Simulation summary

* W2GeSi3 (I41md), -1% uniaxial strain along [001]: r2SCAN (remark: doubtful) DOS within ~0.4 eV of E_F 0.112 states/eV per atom
* T1-Mo₅Si₃: LDA DOS within ~0.4 eV of E_F 0.619 states/eV per atom
* Cu₃Si₄O₁₂ (Im-3): PBEsol DOS within ~0.4 eV of E_F 0.342 states/eV per atom, spin polarization ratio near the Fermi energy 31.87 %, largest single-site spin moment (m_max) 0.187 μ_B
* Nb₅N₆ (P6₃/mcm), +1.5% biaxial strain in the (11-20) plane: LDA DOS within ~0.4 eV of E_F 0.290 states/eV per atom, E(ε) − E(0) 8.623 meV per atom, mean in-plane normal stress in the tension-positive convention 8.655 GPa
* Ti₈C₅ (R-3m): PBE DOS within ~0.4 eV of E_F 0.511 states/eV per atom
* ordered Hf₀.₂Ti₀.₈Se₂ (P-3m1): PBE DOS within ~0.4 eV of E_F 0.292 states/eV per atom
* RuCoIr₂Si₈ (P2/m), on the lattice of RuCoNi2Si8: PBE DOS within ~0.4 eV of E_F 0.388 states/eV per atom
* PtCo₇Ge₇Si (Cm), -3% biaxial strain in the (010) plane: PBE (remark: doubtful) DOS within ~0.4 eV of E_F 0.632 states/eV per atom
* Hf₅Ge₃ (P6₃/mcm): AM05 DOS within ~0.4 eV of E_F 0.493 states/eV per atom
* MnCoGa2 (I4/mmm), -0.75% uniaxial strain along [001]: PBEsol DOS within ~0.4 eV of E_F 0.680 states/eV per atom, largest single-site spin moment (m_max) 2.530 μ_B, E(ε) − E(0) 0.217 meV per atom, uniaxial stress (+ tensile, − compressive) -0.552 GPa
* ordered Ge₀.₈₇₅Si₀.₁₂₅C (P3m1): rev-vdW-DF2 DOS within ~0.4 eV of E_F 0.172 states/eV per atom
* Sn₄GeSi₇ (Cm), +1% uniaxial strain along [010]: LDA DOS within ~0.4 eV of E_F 0.107 states/eV per atom, E(ε) − E(0) 0.655 meV per atom, uniaxial stress (+ tensile, − compressive) 0.979 GPa
* Co₃NiSi₈ (Cmmm), +2% uniaxial strain along [010], other dimensions held: r2SCAN DOS within ~0.4 eV of E_F 0.248 states/eV per atom, E(ε) − E(0) 3.915 meV per atom, uniaxial stress (+ tensile, − compressive) 4.934 GPa
* TaMo₃S₈ (P-6m2): GFN1-xTB (tight binding) (remark: doubtful: it relaxed to a cell whose proportions differ from the given one's by over 8%) DOS within ~0.4 eV of E_F 0.228 states/eV per atom
* Ta₃ReS₈ (P-6m2), at 1.5 GPa: PBE+D3(BJ) DOS within ~0.4 eV of E_F 0.608 states/eV per atom, spin polarization ratio near the Fermi energy 2.06 %, largest single-site spin moment (m_max) 0.164 μ_B
* HfTi2N3 (C2/m), -1.5% biaxial strain in the (001) plane: PBE DOS within ~0.4 eV of E_F 0.386 states/eV per atom, E(ε) − E(0) 7.915 meV per atom, mean in-plane normal stress in the tension-positive convention -8.334 GPa